When H migration by the interstitial mechanism in TiTaN2 (space group I41/amd) is calculated with PBEsol on rescaled r²SCAN geometries (remark: not checked against measurements; the real crystal is probably full of vacancies, unlike this ideal one), the Em (3D diffusion, without ZPE) is 0.77 eV and the energy barrier to diffusion in 3D with zero-point vibrational energy from r2SCAN is 0.71 eV.
We ran collision-limit rate theory on CCSD(T)//ωB97X-D3(BJ) on the gas-phase formation of Al(CH₃S)Cl₂ and HCl from AlCl₃ and CH₃SH by protonolysis (remark: the same calculation in ωB97M-V missed its lab check on rates; no saddle was found, and the real rate may be far lower) and found that its upper limit to log₁₀ k at 100 °C (high-pressure limit, k in cm³ molecule⁻¹ s⁻¹) is -16.1, its upper limit to log₁₀ k at 200 °C (high-pressure limit, k in cm³ molecule⁻¹ s⁻¹) is -14.8, its upper limit to log₁₀ k at 300 °C (high-pressure limit, k in cm³ molecule⁻¹ s⁻¹) is -13.9 and its upper limit to log₁₀ k at 400 °C (high-pressure limit, k in cm³ molecule⁻¹ s⁻¹) is -13.3.
We ran r²SCAN+rVV10//rev-vdW-DF2 on the reaction Ni(acac)2* → Ni(acac)* + acac* on Al-terminated NiAl(100) (acac: acetylacetonate) (remark: the same calculation in rev-vdW-DF2 missed its lab check) and found that its activation energy from the adsorbed reactant is 0.47 eV and its apparent activation barrier, referenced to the gas-phase reactant is -6.56 eV.
When a Ga vacancy near the interface of Al2O3 on Ga-terminated GaAs(001) (3.2 Å into the GaAs from interface 1, the upper cation-terminated (001) face of GaAs against Al2O3, at a site bonded to 4 As, Fermi level at the VBM of GaAs, against α-Ga) is calculated with DFT-r2SCAN (remark: one site in one model; includes a wider rearrangement of the stack; the defect moves or rebonds away from this site; not converged with the cell's size; not checked against measurements), the formation energy of the +3 charge state is 1.65 eV, the formation energy of the +2 charge state is 1.73 eV and the formation energy of the +1 charge state is 1.65 eV.
We ran DFT-r2SCAN on In diffusion by exchange with a vacancy in purple gold (space group Fm3̄m, #225) (Al-substitutional, in a pair with V_Al, rich limits at Δμi = 0 or zero vacancy formation energy, whichever is reached first, without other compounds) (remark: this method missed its lab check; diffusion in real samples may be far faster) and found that its Au-rich activation energy for diffusion via equilibrium vacancies is 2.09 eV and its Al-rich activation energy for diffusion via equilibrium vacancies is 2.82 eV.
We ran r²SCAN ΔSCF on r²SCAN+rVV10 geometries on a C atom (in C11H24N3Zr; bonded to 3 H and N; one of 5 alike) of reacted ZrCp(NMe2)3 (turned into C11H24N3Zr (with H from the slab, on Hf and O)) on hydroxylated (001) surface of monoclinic HfO₂ with 7.6 bridging OH groups per nm² (adsorbed at an areal density of 0.95/nm²) (remark: its lab check passed, but had no case like this; other products may be lower) and found that its C 1s binding energy (referenced to the vacuum level of the adsorbate-free surface, calibrated to one measured line) is 290.75 eV.
We ran LC-ωPBE-D3(BJ)/SMD//B3LYP-D4 on the aqueous cleavage of the Si-O bond of Si(OSiH3)F2-OSiH3 (a cluster model of SiO2) by OH⁻ (6 further explicit waters, etchant at 1 mol/L, a second alternative to the lowest path found, associative path) (remark: this method missed its lab check) and found that its Gibbs free energy barrier at 25 °C (largest rise from the reactants or any preceding minimum) is 74.3 kJ/mol.
We ran RPBE on F at the Σ3 (112)[1-10] symmetric tilt grain boundary in fcc Ir (1.38 solute atoms per nm²) (remark: the same calculation in r2SCAN missed its lab check) and found that its most negative segregation energy among the sites, from the most stable site in bulk Ir (negative = attractive) is -1.31 eV.
When the band of the antisymmetric deformation of CH3 bonded to N (12 modes per cell) at the reacting site after the step O-H* + Hf(NMe2)4 → O-Hf(NMe2)3* + HNMe2 on hydroxylated MgO(111), with 13.1 bridging OH per nm² (0.9 nm² cell) is calculated with r²SCAN+rVV10 (remark: such values missed their lab check in r2SCAN+rVV10; the product may have lower forms), the intensity-weighted average harmonic wavenumber is 1477 cm-1 and the harmonic wavenumber with deuterium substituted for hydrogen is 1064 cm-1.
We ran optB88-vdW//rev-vdW-DF2 on the SiH₄* + Br* → SiH₃* + HBr* step on Si-terminated Mo₃Si(110) bearing a Br precoverage of 7.4 atoms per nm² (slab cell with a surface area of 1.35 nm²) (remark: not checked against measurements; the layer rearranges into a higher form than its reference, and a lower one may exist; an adsorbed state may be short-lived) and found that its energy of reaction with all species adsorbed separately is 0.53 eV.
When an In atom (with a share of the trapped electrons; neighbours O at 2.03, 2.11 and 2.27 Å; nearest metal In at 2.73 Å; 4.74 Å from the defect) at interstitial H (charge -1; as a hydroxyl; nearest metals Ga at 2.4 Å, Ga at 2.6 Å, Ga at 2.6 Å, In at 2.7 Å and In at 3.4 Å) in amorphous In-Ga oxide (In:Ga = 1:1) is calculated with LAK ΔSCF on r²SCAN geometries (remark: not checked against measurements; a learned potential made the glass; metals trap two of the electrons, and in HSE06 such forms are almost never as stable as charge +1; without the cell's charged background, about 0.2 eV higher per unit of positive charge), the ΔEB(In 3d) with respect to the pristine-film In average is -0.53 eV.
When a surface N atom (bonded to 3 Ti, and to Ta of the adsorbate; 0.2 Å above the adsorbate-free surface's top heavy atom) beside the adsorbed product of the step N-H* + Ta(NMe2)5 → N-Ta(NMe2)4* + HNMe2 on fully NH-covered TiN(111), with NH on the N sites that continue the bulk lattice (adsorbed at an areal density of 1.08/nm²) is calculated with r²SCAN+rVV10 (remark: an idealized termination; the product may have lower forms), the minimum N–Ti bond length is 2.11 angstrom, the largest bond length d(N–Ti) is 2.16 angstrom and the bond length between surface N and adsorbate Ta is 1.96 angstrom.
We ran r²SCAN+rVV10//rev-vdW-DF2 on CH2C(C)CH adsorbed on Al-terminated RuAl(100) precovered with 1.9 tmm per nm² (1.07 nm² cell, tmm: trimethylenemethane) (remark: the same calculation in rev-vdW-DF2 missed its lab check on clean surfaces) and found that its ΔE_ads relative to the clean surface (positive = weaker adsorption) is -0.13 eV.
We ran r²SCAN+rVV10 on the band of the O-H stretch of weakly hydrogen-bonded OH bonded to Si (the lower in wavenumber of 2 such; 2 modes per cell) at the reacting site before the step O-H* + SiMe3Cl → O-SiMe2Cl* + CH4 on hydroxylated α-cristobalite SiO₂(101) (single silanols, 4.9 OH/nm²) (1.6 nm² per periodic cell) (remark: such values missed their lab check in r2SCAN+rVV10) and found that its intensity-weighted average harmonic wavenumber is 3696 cm-1 and its harmonic wavenumber with deuterium substituted for hydrogen is 2692 cm-1.
We ran DFT-r2SCAN on the recoil ejection of MoN from the surface of initially bare Mo(110), then modified (added N: 3.6 per nm²) (kick along the outward normal to the group MoN as a whole with ligands that it shared with its neighbours, which has 10 Mo-Mo and 2 N-Mo bonds to the surface and whose Mo lies 1.08 Å below the highest atom, 0.84 nm² cell at 0 K) and found that its ⟨d(Mo-Mo)⟩ to the surface before the kick is 2.89 angstrom, its average N-Mo bond length to the surface before the kick is 2.06 angstrom, its Mo-N bond distance internal to the group, pre-kick is 1.96 angstrom, its total Bader charge of the group before recoil is -0.81 e, its q_Bader of the kicked Mo (before the kick) is 0.34 e and its average Bader charge on the bonded Mo neighbours prior to recoil is 0.14 e.
When an In atom (bonded to 6 O; 2.84 Å from the defect) at interstitial H (charge +1; as a hydroxyl; nearest metals Ga at 2.6 Å, In at 2.7 Å, In at 2.8 Å, In at 2.8 Å and Ga at 3.1 Å) in amorphous In-Ga-O with In:Ga = 2:1 is calculated with LAK on r²SCAN geometries (remark: such values missed their lab check, which had only other elements; a learned potential made the glass), the C_Q(¹¹⁵In) is 167 MHz.
When the product complex of the gas-phase protolysis Rh(NH2)2F4 + NH3 → Rh(NH2)3F3 + HF (quartet) is calculated with PBE0-D3(BJ)//ωB97X-D3(BJ) (remark: not checked against measurements), the enthalpy change from the free reactants at 298 K is -90.9 kJ/mol.
We ran rev-vdW-DF2 on the reaction Hf(cyclo[C(CH2)CHCHCHCH])* → Hf* + cyclo[C(CH2)CHCHCHCH]* on Hf/N-terminated HfN(100) (remark: DFT didn't follow the whole path) and found that its dTS(Hf-C), breaking bond is 3.29 angstrom, its magnitude of the TS imaginary frequency with the slab atoms held fixed is 29 cm-1, its net charge on the adsorbate at the saddle point (Bader partitioning) is -0.89 e and its zero-point energy correction to the forward activation energy is -0.08 eV.
When the point defect Ni_Ge in cristobalite-like germanium diselenide (space group I4̄2d, #122) (best-case growth conditions for incorporation, μ_Ni = -0.5 eV and μ_Ge = -0.33 eV with the elemental standard states as zero) is calculated with r²SCAN+rVV10 with HSE06 band edges (remark: not checked against measurements), the formation energy in the +1 charge state with the Fermi level at the valence band maximum is 1.56 eV, the formation energy in the 0 charge state with the Fermi level at the valence band maximum is 1.75 eV, the formation energy in the -1 charge state with the Fermi level at the valence band maximum is 2.52 eV, the formation energy in the -2 charge state with the Fermi level at the valence band maximum is 4.06 eV, the formation energy in the -3 charge state with the Fermi level at the valence band maximum is 6.80 eV and the formation energy ΔEf with the Fermi level at the center of the bandgap is 1.33 eV.
We ran transition-state theory with Eckart tunneling on PBE0-D3(BJ)//ωB97X-D3(BJ) on the gas-phase ligand exchange MoH2Cp2 + SiCl4 → MoHCp2Cl + SiHCl3 (remark: not checked against measurements) and found that its log10 k at 100 °C (high-pressure limit, k in cm³ molecule⁻¹ s⁻¹) is -33.2, its log10 k at 200 °C (high-pressure limit, k in cm³ molecule⁻¹ s⁻¹) is -29.4, its log10 k at 300 °C (high-pressure limit, k in cm³ molecule⁻¹ s⁻¹) is -26.9 and its log10 k at 400 °C (high-pressure limit, k in cm³ molecule⁻¹ s⁻¹) is -25.1.
When the reaction Te (adatom) + Si (top layer) → Te (top layer) + Si (adatom) (an adatom's exchange into the top layer) on clean Si(001)-2×1 at an in-plane strain of +3.0% (in-plane supercell area 2.51 nm²) is calculated with rev-vdW-DF2//r²SCAN+rVV10 (remark: not checked against measurements; a bare dimer is flat rather than buckled in some state; its electronic state is in doubt; on this stretched face a flat dimer may be lower), the forward barrier, highest climb from a minimum to a saddle point is 1.85 eV.
When the (101̄5) TB in WC-structured WC is calculated with LAK + Landauer transport (remark: the same calculation in r2SCAN missed its lab check on pure metals' clean boundaries; a lower structure may exist; sensitive to the cell, as the crystal has few channels), the resistance-area product is 16.4 fΩ m², the mean reflection coefficient for electrons is 76.2 % and the Landauer–Büttiker conductance per unit area is 0.04660 ×10¹⁵ S/m².
When the point defect Ir_Al in wurtzite aluminum nitride (charge 0, spin 1, about C3v symmetry, nucleus: Al with 4 N at 1.89 to 1.90 Å, 5.4 Å from the atom with the most spin, mean of 3 alike) is calculated with r²SCAN on HSE06 geometries (remark: the isotropic part lacks core polarization), the isotropic hyperfine parameter a for ²⁷Al is 0.56 MHz and the b(²⁷Al) = (A∥ − A_iso)/2 is 0.13 MHz.
We ran HSE06-D3(BJ)//r²SCAN+rVV10 on the reaction SiH2Cl2(g) + NH2* → NH(SiH2Cl)* + HCl(g) (exchange with a surface group; the two bonds swap partners) at a surface In atom on InN(0001) surface with spectator H adatoms away from the reaction site (0.75 ML H coverage, H on an adjacent In, 1.30 nm² surface cell) (remark: not checked against measurements; the surface rearranged as it relaxed) and found that its energy of adsorption before reaction, with negative values for bound states is -0.81 eV, its energy of the separated products relative to the separated reactants is -0.15 eV, its reaction energy ΔE, separated reactants → adsorbed products (before desorption) is -0.33 eV and its desorption energy of the gaseous product is 0.18 eV.
We ran harmonic transition-state theory on RPBE//rev-vdW-DF2 on the reaction Sc(Me-amd)Cp2* → Sc(CH3NC(CH3)NCH2)Cp2* + H* on Al/Sc-terminated Al3Sc(111) precovered with 2.0 (Cp) per nm² (2.03 nm² cell, Me-amd: N,N'-dimethylacetamidinate) (remark: may be too fast, as any rise to the separated fragments isn't counted; the reactant is unbound in this method, so this means little) and found that its log10 of the forward rate constant in s⁻¹ at 200 °C is -0.8, its log10 of the forward rate constant in s⁻¹ at 300 °C is 1.4 and its log10 of the forward rate constant in s⁻¹ at 400 °C is 3.0.
We ran LAK on Al-for-Si substitution in amorphous HfO₂ and amorphous SiO₂ sandwiched between TiN(001) electrodes with 1.7 extra O per nm² (2.9 Å from the electrode's outer plane at interface 2 (with the amorphous SiO2), at a site bonded to 4 O, 8.6×10¹³ per cm²) (remark: one site in one model) and found that its electron transfer to the electrode from the defect (QTAIM/Bader), number of electrons is -0.39 and its Bader partial charge of Al is 2.59 e.
We ran rev-vdW-DF2//r²SCAN+rVV10 on the etch step (*Si)GeF3 → *SiF + GeF2(g) (GeF2 leaving; once the site has reacted with 2 F2; Ge in place of the reacting Si atom) on Si(100)-(2×1) slab fully F-capped at the dimers, one F per dimer atom (1.18 nm² slab cell) (remark: r2SCAN+rVV10 missed its lab check on desorption) and found that its ΔE_rxn (to separated products) is 0.12 eV.
When interstitial H near the interface of orthorhombic HfO2(100) on amorphous SiO2 (1.5 Å into the amorphous SiO2 from interface 2, bonded to 1 O at charge +1, bonded to 1 Hf + 1 Si at charge -1) is calculated with DFT-HSE06 (remark: one site in one model), the total spin moment in charge state +1 is 0.00 Bohr magnetons, the distance from the H atom to its nearest bonded neighbor, O, in the +1 charge state is 0.965 angstrom and the IAO-based partial atomic charge on H at total charge +1 is 0.41 e.
When Be on B's site next to a vacancy of N in BN (space group F-43m) (charge +2, atom: Be with 3 N at 1.57 to 1.58 Å, part of the defect) is calculated with HSE06 ΔSCF on r²SCAN geometries (remark: such values missed their lab check, which had only other elements), the ΔEB(Be 1s) relative to Be_B (q = -1) is 3.05 eV.
We ran B2GP-PLYP-D3(BJ)//ωB97X-D3(BJ) on the gas-phase dissociative electron attachment e⁻ + Cu(nacnac)(C2H4) → Cu(C2H4) + nacnac⁻ (nacnac: N,N'-dimethyl-2,4-pentanediiminato) (remark: not checked against measurements) and found that its thermochemical reaction threshold ΔE(0 K) is 3.26 eV.
We ran DFT-r2SCAN on the point defect Re_Zr in zircon (ZrSiO₄) and found that its net atomic charge of Re from Bader analysis, defect charge state -3 is 1.12 e.
We ran PBEsol on rescaled r²SCAN geometries on an excess hydrogen atom in a-Ti₄₇N₃₃O₂₀ (in one cell, at the highest saddle of the easiest endless path, with nearby atoms Ti 1.92, Ti 2.11, O 2.17, Ti 2.27, Ti 2.45 Å away, without zero-point energy) (remark: not checked against measurements; for H in metallic glasses such barriers are mostly above the measured ones; a learned potential made the glass) and found that its activation energy of permeability (per atom, from H₂ gas) is 1.11 eV and its energy barrier to diffusion E_diff is 1.70 eV.